Simulation summary

According to PBEsol ΔSCF on r2SCAN+rVV10 geometries, a surface Al atom (bonded to F and 4 O, and to F of the adsorbate; 3.3 Å below the adsorbate-free surface's top heavy atom) beside intact adsorbed BF3 on amorphous Al2O3 surface at a coverage of 7.2 F atoms per nm² (coverage 0.90 per nm²) (remark: its lab check passed, but had no case like this; one small patch, and a learned potential made the glass; the surface is metastable, as it has a lower form; a bond of the surface opens) has an aluminum 2p3/2 core-electron binding energy shift (ΔCEBE) from the same level in the substrate of 0.31 eV. At the PBEsol ΔSCF on r2SCAN+rVV10 geometries level, a surface Al atom (bonded to 3 N, and to N of the adsorbate; level with the adsorbate-free surface's top heavy atom) beside intact adsorbed HNMe2 on clean AlN(10-10) (coverage 1.08 per nm²) (remark: its lab check passed, but had no case like this) shows an aluminum 2p3/2 core-electron binding energy shift (ΔCEBE) from the same level in the substrate of 0.22 eV. At the PBEsol ΔSCF on r2SCAN+rVV10 geometries level, an Al atom (bonded to 2 C, and to 2 Ni of the surface) of intact adsorbed AlHMe2 on clean NiAl(110) (coverage 1.08 per nm²) (remark: its lab check passed, but had no case like this; partly dissociated, with a bond stretched by over 18%) shows an aluminum 2p3/2 core-electron binding energy shift (ΔCEBE) from the same level in the substrate of -0.17 eV. According to PBEsol ΔSCF on r2SCAN+rVV10 geometries, a surface Al atom (bonded to 6 Ru and 2 Al, and to O of the adsorbate; level with the adsorbate-free surface's top heavy atom; one of 2 alike) beside reacted H2O2 (split into 2 × OH (on Al and Ru)) on clean RuAl(110) (coverage 1.00 per nm²) (remark: its lab check passed, but had no case like this; other products may be lower) has an aluminum 2p3/2 core-electron binding energy shift (ΔCEBE) from the same level in the substrate of 0.67 eV.